Compound, Space group, System, Theory, Remark, Result
monoclinic HfO2, P21/c, "Lu_Hf–Lu_Hf complex, total spin moment of 1 μB in the -1 charge state and 0 μB in the -2 charge state, with a metastable structure in the -2 charge state", HISS, "one charge is never the lowest (negative U); the pair isn't bound at some charges; the host also self-traps holes; from an extrapolated curve; such barriers missed their lab check, and real ones can be far lower", "hole capture barrier Eb (classical, CCD, initial charge state q = -2) 0.01 eV"
4H-SiC, P63mc, "B on Si's site next to Mg on Si's site, on the quasi-cubic site of Si and the quasi-cubic site of Si, net spin 2 μB at charge +1 and 3 μB at charge 0", DD-r²SCAN, "the spin is unsure; a lower electronic state was found; such barriers missed their lab check, and real ones can be far lower", "hole capture barrier Eb (classical, CCD, initial charge state q = 0) 0.02 eV; non-radiative hole-capture barrier by Marcus theory, starting from charge state 0 0.04 eV"
InGaZnO4, P2/m, "Vac_In, cation-ordered structure, In site coordinated by 6 O, average distance 2.19 Å, total magnetic moment 1 μB for q = 0 and 2 μB for q = -1, metastable configuration for q = 0", HISS, "may be a broken-symmetry spin state; one charge is never the lowest (negative U); the carrier's state changes on the way, so the curve is extrapolated; from an extrapolated curve; such barriers missed their lab check, and real ones can be far lower", "Eb,n (classical, CC diagram, q = 0 before capture) 0.30 eV"
ordered Hf0.5Zr0.5O2, Pc, "H_i–F_O complex, O site, 1 Hf + 2 Zr neighbours at a mean 2.11 Å, net moment 0 μB at charge +2 and 1 μB at charge +1", DD-r²SCAN, "one charge is never the lowest (negative U); the pair isn't bound at some charges; from an extrapolated curve; such barriers missed their lab check, and real ones can be far lower", "Eb,n (classical, CC diagram, q = +2 before capture) 0.00 eV; Marcus barrier for electron capture in charge state +2 0.01 eV"
beta-Ga2O3, -, "Co_Ga, Ga site, CN = 6 (O), d_avg = 2.00 Å, M = 0 μB (q = 0), 1 μB (q = -1), metastable at q = -1", HISS, "the spin is unsure; a lower electronic state was found; a real capture probably passes through an excited state; such barriers missed their lab check, and real ones can be far lower", "Eb,n (classical, CC diagram, q = 0 before capture) 0.02 eV; Marcus barrier for electron capture in charge state 0 0.02 eV"
diamond cubic Si, Fd-3m, "Tc on Si's site, net spin 2 μB at charge +1 and 1 μB at charge 0", r2SCAN meta-GGA, "one charge would lose its carrier to a band; from an extrapolated curve; such barriers missed their lab check, and real ones can be far lower", "Eb,n (classical, CC diagram, q = +1 before capture) 2.27 eV"
α-Al2O3, -, "H_i–Hf_Al complex, total spin moment of 1 μB in the -1 charge state and 0 μB in the -2 charge state, with a metastable structure in the -1 charge state", DD-r²SCAN, "one vibration describes it poorly; such barriers missed their lab check, and real ones can be far lower", "Eb,n (classical, CC diagram, q = -1 before capture) 0.02 eV; Marcus barrier for electron capture in charge state -1 0.00 eV"
diamond-cubic Ge, Fd-3m, "Vac_Ge–In_Ge complex, μ_tot(q = -1) = 0 μB, μ_tot(q = -2) = 1 μB", HSE06 hybrid DFT, "it has rearranged away from the named sites; the spin is unsure; depends on the cell's size; such barriers missed their lab check, and real ones can be far lower", "Eb,n (classical, CC diagram, q = -1 before capture) 1.45 eV; Marcus barrier for electron capture in charge state -1 2.05 eV; non-radiative hole-capture barrier by Marcus theory, starting from charge state -2 2.05 eV"
beta-Si3N4, P63/m, "Vac_N–Ti_Si complex, N site, CN = 3 (Si), d_avg = 1.74 Å, M = 0 μB (q = -1), 1 μB (q = -2), metastable at q = -1", HSE06 hybrid DFT, "such barriers missed their lab check, and real ones can be far lower", "Eb,n (classical, CC diagram, q = -1 before capture) 0.91 eV; Marcus barrier for electron capture in charge state -1 0.81 eV"
monoclinic ZrO2, P21/c, "vanadium atom occupying a Zr lattice site, μ_tot(q = +1) = 0 μB, μ_tot(q = 0) = 1 μB", HSE06 hybrid DFT, "the host also self-traps holes; such barriers missed their lab check, and real ones can be far lower", "hole capture barrier Eb (classical, CCD, initial charge state q = 0) 0.19 eV; non-radiative hole-capture barrier by Marcus theory, starting from charge state 0 0.09 eV"
anatase (TiO2), -, "Vac_Ti, total spin moment of 2 μB in the 0 charge state and 1 μB in the -1 charge state, with a metastable structure in the -1 charge state", DD-r²SCAN, "one charge is never the lowest (negative U); from an extrapolated curve; such barriers missed their lab check, and real ones can be far lower", "Eb,n (classical, CC diagram, q = 0 before capture) 0.01 eV; Marcus barrier for electron capture in charge state 0 0.00 eV"
hexagonal La2O3, -, "O_i, total spin moment of 0 μB in the 0 charge state and 1 μB in the -1 charge state, with a metastable structure in the 0 charge state", DD-r²SCAN, "a lower electronic state was found; one charge is never the lowest (negative U); one vibration describes it poorly; from an extrapolated curve; such barriers missed their lab check, and real ones can be far lower", "Eb,n (classical, CC diagram, q = 0 before capture) 0.05 eV; Marcus barrier for electron capture in charge state 0 0.00 eV"
bixbyite In2O3, Ia-3, "Zn on In's site next to a vacancy of In, on the In site with 6 O neighbours at a mean 2.18 Å and the In site with 6 O neighbours at a mean 2.19 Å, net spin 4 μB at charge +2 and 3 μB at charge +1", HISS, "the same atoms are lower as another defect; the spin is unsure; from an extrapolated curve; such barriers missed their lab check, and real ones can be far lower", "Eb,n (classical, CC diagram, q = +2 before capture) 0.37 eV"
zincblende CdTe, F-43m, "Ru_Cd, total spin moment of 1 μB in the +1 charge state and 2 μB in the 0 charge state, with a metastable structure in the 0 charge state", HISS, "a lower electronic state was found; from an extrapolated curve; such barriers missed their lab check, and real ones can be far lower", "Eb,n (classical, CC diagram, q = +1 before capture) 1.09 eV; hole capture barrier Eb (classical, CCD, initial charge state q = 0) 0.01 eV"
wurtzite AlN, P63mc, "Hf on Al's site next to a vacancy of N, net spin 0 μB at charge +2 and 1 μB at charge +1", DD-r²SCAN, "the pair isn't bound at some charges; from an extrapolated curve; such barriers missed their lab check, and real ones can be far lower", "Eb,n (classical, CC diagram, q = +2 before capture) 2.13 eV"
alpha-quartz SiO2, P3221, "Li_i–N_O complex, μ_tot(q = +1) = 1 μB, μ_tot(q = 0) = 0 μB", r2SCAN meta-GGA, "from an extrapolated curve; such barriers missed their lab check, and real ones can be far lower", "hole capture barrier Eb (classical, CCD, initial charge state q = 0) 0.03 eV"